Calculated properties

gas-phase ion-pair dissociation e⁻ + CH3F → CH3⁺ + F⁻ + e⁻ by ωB97M-V//ωB97X-D3(BJ) (remark: not checked against measurements) => thermodynamic threshold (T = 0 K) 11.13 eV
gas-phase dissociative electron attachment e⁻ + Ge(NMe2)2 → Ge(NMe2) + NMe2⁻ by ωB97M-V//ωB97X-D3(BJ) (remark: not checked against measurements) => thermodynamic threshold (T = 0 K) 2.41 eV
gas-phase dissociative electron attachment e⁻ + InEtCl → InCl + C2H5⁻ by ωB97M-V//ωB97X-D3(BJ) (remark: not checked against measurements) => thermodynamic threshold (T = 0 K) 0.69 eV
gas-phase dissociative ionization e⁻ + SiCl3(NMe2) → SiCl3 + NMe2⁺ + 2 e⁻ by ωB97M-V//ωB97X-D3(BJ) (remark: not checked against measurements; a ground state's spin is unsure; the ion is taken intact, though it has a lower isomer) => thermodynamic threshold (T = 0 K) 13.03 eV